lanthanum scandium aluminum oxide (LaScAl2O6) [P4/mmm] ([100]–[001] shear strain: +1.5%) was studied in mBJ, where its hole effective mass (harmonic mean over directions) equals 0.898 m₀.